DFT results

Formula & Case & Theory & Remark & Core-level Hf 4f7/2 binding-energy shift (relative to the substrate's own line) [eV] & Initial-state part of the Hf 4f7/2 shift (relative to the substrate's own line) [eV] & Final-state (screening) part of the Hf 4f7/2 shift (relative to the substrate's own line) [eV] \\
\hline
bare monoclinic HfO2(001) & surface Hf atom (bonded to 6 O, and to O of the adsorbate; 1.1 Å below the adsorbate-free surface's top heavy atom) beside intact adsorbed acetylacetone (enol), coverage 0.95 per nm² & r²SCAN ΔSCF on r²SCAN+rVV10 geometries & its lab check passed, but had no case like this; the surface is metastable, as it has a lower form; at best metastable, as a reacted form is lower; a bond of the surface opens; less sure for a transition metal in a compound & 0.14 & 0.03 & 0.11 \\